Calculated properties

r2SCAN gives LaCu$_{2}$Au$_{4}$ in I4/mmm a mean net atomic charge of La from Bader analysis of 1.71 e, a mean net atomic charge of Cu from Bader analysis of 0.26 e and a mean net atomic charge of Au from Bader analysis of -0.56 e.
r2SCAN gives La$_{2}$S$_{6}$O$_{21}$ in P$\bar{1}$ a mean net atomic charge of La from Bader analysis of 2.43 e, a mean net atomic charge of S from Bader analysis of 4.02 e and a mean net atomic charge of O from Bader analysis of -1.38 e.
r2SCAN gives K$_{3}$LiCd$_{2}$H$_{8}$ in P$\bar{3}$m1 a mean net atomic charge of K from Bader analysis of 0.82 e, a mean net atomic charge of Li from Bader analysis of 0.89 e, a mean net atomic charge of Cd from Bader analysis of 0.53 e and a mean net atomic charge of H from Bader analysis of -0.55 e.
r2SCAN predicts that La2Pd4Al5 in Fmmm has a mean net atomic charge of La from Bader analysis of 1.52 e, a mean net atomic charge of Pd from Bader analysis of -2.08 e and a mean net atomic charge of Al from Bader analysis of 1.05 e.
r2SCAN gives LiNbO3-type ZnSnO$_{3}$ a mean net atomic charge of Zn from Bader analysis of 1.35 e, a mean net atomic charge of Sn from Bader analysis of 2.59 e and a mean net atomic charge of O from Bader analysis of -1.31 e.
r2SCAN predicts that NpFe$_{2}$Ge$_{2}$ in C2/m has a mean net atomic charge of Np from Bader analysis of 1.41 e, a mean net atomic charge of Fe from Bader analysis of 0.13 e and a mean net atomic charge of Ge from Bader analysis of -0.84 e.
r2SCAN predicts that Ca$_{2}$Zn$_{2}$Ge$_{3}$ in Cmcm has a mean net atomic charge of Ca from Bader analysis of 1.36 e, a mean net atomic charge of Zn from Bader analysis of 0.07 e and a mean net atomic charge of Ge from Bader analysis of -0.96 e.
r²SCAN+rVV10 predicts that CH$_{10}$AlFN$_{2}$O$_{6}$P$_{2}$ in Cmcm has a mean net atomic charge of F from Bader analysis of -0.91 e.
r²SCAN+rVV10 gives K$_{3}$TlNp$_{2}$Te$_{6}$ in C2/m a mean net atomic charge of K from Bader analysis of 0.79 e, a mean net atomic charge of Tl from Bader analysis of 0.44 e, a mean net atomic charge of Np from Bader analysis of 1.68 e and a mean net atomic charge of Te from Bader analysis of -1.03 e.
r²SCAN+rVV10 gives La6Bi5Se in C2/m a mean net atomic charge of La from Bader analysis of 1.56 e, a mean net atomic charge of Bi from Bader analysis of -1.58 e and a mean net atomic charge of Se from Bader analysis of -1.43 e.
r2SCAN predicts that SrPtAu in Imma has a mean net atomic charge of Sr from Bader analysis of 1.37 e, a mean net atomic charge of Pt from Bader analysis of -0.79 e and a mean net atomic charge of Au from Bader analysis of -0.58 e.
r2SCAN gives La$_{2}$ZnGa$_{10}$ in I4/mmm a mean net atomic charge of La from Bader analysis of 1.49 e, a mean net atomic charge of Zn from Bader analysis of -0.14 e and a mean net atomic charge of Ga from Bader analysis of -0.28 e.